Calculated properties

## Mg₃NbRh₄ (Pmmm, orthorhombic)
DFT (r2SCAN) results
electric field gradient Vzz at Nb: 3.95 ×10²¹ V/m²
Nb-site field-gradient asymmetry parameter: 0.01
unsigned quadrupole coupling constant (QCC) of Nb: 30.6 MHz
highest zero-field quadrupole resonance frequency of the Nb nuclei: 5.10 MHz

## Pd₂Au₂In (C2/m, monoclinic)
DFT (r2SCAN) results
average Bader volume per Pd atom: 16.3 Å³
average Bader volume per Au atom: 18.5 Å³
average Bader volume per In atom: 14.7 Å³

## CaZn2AlSi (I-4m2)
DFT (r2SCAN) results
Ca 3d PDOS at EF (states/eV/Ca atom): 0.21
Zn 3d PDOS at EF (states/eV/Zn atom): 0.008
Al 3p PDOS at EF (states/eV/Al atom): 0.21
Si 3p PDOS at EF (states/eV/Si atom): 0.14

## BaSrCa₂Ag₄ (R3̄m, rhombohedral)
DFT (r2SCAN) results
plasma energy ħω_p: 4.09 eV
vF,rms: 4.84 ×10⁵ m/s
resistivity–mean free path product (ρλ): 15.4 ×10⁻¹⁶ Ω m²
lowest free-carrier plasma energy: 3.97 eV
Drude plasma energy (maximum over directions): 4.14 eV
ρλ product along the best axis: 14.9 ×10⁻¹⁶ Ω m²

## SrFeGe₃ (I4mm, tetragonal)
DFT (r2SCAN) results
largest sphere-integrated spin magnetic moment: 2.21 μ_B

## LiBa₂LaTe₄ (P2/m, monoclinic)
r²SCAN+rVV10 shifted to the HSE06 gap results
long-wavelength refractive index: 2.52
high-frequency dielectric constant ε∞: 6.37
real part of the complex refractive index at 589 nm: 2.88
birefringence Δn at long wavelengths: 0.076
589 nm birefringence: 0.113
direct-transition absorption onset at α = 1 × 10⁴ cm⁻¹: 2.31 eV

## ZrCuAuAl (P-6m2)
DFT (r2SCAN) results
free-carrier plasma energy without interband screening: 2.99 eV
lowest bare plasma energy over all polarisations: 2.29 eV
lowest plasmon excitation energy: 14.20 eV
solar absorptance αs (opaque): 49 %
luminous transmittance of a 10 nm thick film: 21 %
hyperbolic spectral bandwidth Δ(ħω): 0.00 eV

## YAgS₂ (P2/m, monoclinic)
DFT (r2SCAN) results
per-atom electron population of the occupied Ag(4d) states: 9.8
occupied Ag 4d band center relative to the valence band maximum: -3.08 eV
per-atom electron population of the occupied Y(4d) states: 1.8
per-atom electron population of the occupied S(3p) states: 4.9
occupied S 3p band center relative to the valence band maximum: -2.43 eV

## OsCl₄ (Cmmm, orthorhombic)
r²SCAN+rVV10 results
mean atomic volume: 23.3 Å³/atom

## In₉GaBi₂ (P4/mmm, tetragonal)
DFT (r2SCAN) results
remark: metallic, and in good metals electrons carry most of the heat
bulk modulus divided by modulus of rigidity: 9.49
P-wave velocity VP: 2.46 km/s
transverse speed of sound: 0.75 km/s
mean acoustic wave velocity: 0.85 km/s
θD: 84 K
amorphous limit of the lattice thermal conductivity: 0.24 W/mK

## Ta3GeN (Cmcm)
DFT (r2SCAN) results
shear modulus: 105 GPa
Young's modulus (Y): 276 GPa
negative ratio of transverse to axial strain: 0.32
mass per unit volume: 14.7 g/cm^3
bulk modulus (K): 246 GPa
universal anisotropy index (5G_V/GR + KV/KR − 6): 0.42

## LiTlPbCl₆ (P3̄1c, trigonal)
r²SCAN+rVV10 results
average Bader volume per Li atom: 3.6 Å³
average Bader volume per Tl atom: 17.6 Å³
average Bader volume per Pb atom: 24.3 Å³
average Bader volume per Cl atom: 31.2 Å³

## Tl₄O₃ (P2₁/m, monoclinic)
r²SCAN+rVV10 results
elastic stiffness C44: 11.4 GPa
elastic stiffness C55: 13.6 GPa
elastic stiffness C66: 21.7 GPa
elastic stiffness C15: 0.0 GPa
elastic stiffness C25: 0.3 GPa
elastic stiffness C35: -0.9 GPa

## Ti₂MoFe (P4/mmm, tetragonal)
DFT (r2SCAN) results
mean atomic volume: 14.7 Å³/atom

## DyIr₂Si₂ (P4/nmm, tetragonal)
DFT (r2SCAN) results
perceptual lightness L*: 76
CIE a*: 1
b*: 5
CIELAB chroma: 5

## SrAu₂Al₃ (C2/m, monoclinic)
DFT (r2SCAN) results
Sr 4d PDOS at EF (states/eV/Sr atom): 0.46
Au 5d PDOS at EF (states/eV/Au atom): 0.088
Al 3p PDOS at EF (states/eV/Al atom): 0.39